First-principles data

chlorinated m-HfO2(-111) (2.3 terminal Cl/nm², 6.9 bridging Cl/nm²), reaction Mo(PhEt)2 → Mo(PhEt)* + PhEt (Mo(PhEt)2 = bis(ethylbenzene)molybdenum), 1.31 nm² supercell by rev-vdW-DF2//r2SCAN+rVV10 (remark: r2SCAN+rVV10 missed its lab check on barriers; a lower path may exist; a spin crossing wasn't calculated; an electron probably moves on adsorption; includes the strain of a crowded layer; the saddle may be that of another motion) => activation energy from the adsorbed state 1.77 eV
TiN(100) (clean surface), reaction C8H11O2Si* + H2 → C8H12O2Si + H* at a full inhibitor layer of trimethoxy(phenyl)silane (bound by SiPh(OMe)3 → SiC8H11O2* + CH3O*; 1.1 per nm²), 1.78 nm² supercell by rev-vdW-DF2//r2SCAN+rVV10 (remark: r2SCAN+rVV10 missed its lab check on layers' densities and losses; its electronic state is in doubt; other bonds change too) => activation energy from the adsorbed state 2.08 eV, saddle-point energy relative to the isolated reactants 1.95 eV, ΔE_rxn (separated reactants → adsorbed products) 1.36 eV, desorption energy E_des of the gas-phase product 0.84 eV
bare W(110), reaction C11H26NSi* → C8H17* + C3H9NSi* at a full inhibitor layer of (dimethylamino)dimethyl(octyl)silane (bound by SiMe2(nOct)(NMe2) → SiC11H26N* + CH3*; 1.3 per nm²), 1.48 nm² cell by r2SCAN+rVV10 (remark: this method missed its lab check on layers' densities and losses; an unconfirmed saddle; the saddle may be that of another motion) => barrier height 0.61 eV
Si(100)-(2×1), with one H on each dimer atom, carrying the product of Mo(cht)(CO)3 → Mo(cht)(CO)2* + CO, reaction Mo(cht)(CO)2* + H2 → MoH(CO)2(cht·H)* (and then MoC9H10O2 leaves to the gas), 1.18 nm² supercell by r2SCAN+rVV10 (remark: not checked against measurements) => activation energy from the adsorbed state 1.13 eV, saddle-point energy relative to the isolated reactants 1.07 eV, ΔE_rxn (separated reactants → adsorbed products) 0.46 eV, reaction energy from the separated reactants to the separated products 0.99 eV, desorption energy E_des of the gas-phase product 0.53 eV
F-terminated amorphous SiO2 (4.1 F nm⁻²), reaction MoOCl4 → MoOCl3* + Cl* (opening one of the surface's Si-O bonds), 1.45 nm² supercell by r2SCAN+rVV10 (remark: this method missed its lab check on barriers; a higher saddle may lie on the way; one patch of a glass that a learned potential made; the slab has a lower form) => activation energy from the adsorbed state 1.30 eV, saddle-point energy relative to the isolated reactants 0.60 eV
bare Cu(111) surface, reaction C7H5O2* → C7H5O* + O* at a full inhibitor layer of benzoic acid (bound by PhCOOH → C7H5O2* + ½ H2; 5.4 per nm²), 1.48 nm² supercell by r2SCAN+rVV10 (remark: this method missed its lab check on layers' densities and losses; other bonds change too) => barrier height 2.35 eV
bare Ru(0001) surface, reaction Hf(MeCp)2Me2 → Hf(MeCp)2Me* + Me* (Hf(MeCp)2Me2 = dimethylbis(methylcyclopentadienyl)hafnium), 1.57 nm² supercell by RPBE//r2SCAN+rVV10 (remark: r2SCAN+rVV10 missed its lab check on barriers; a higher saddle may lie on the way; a lower path may exist; the adsorbed molecule has a nearly broken bond) => activation energy from the adsorbed state 0.26 eV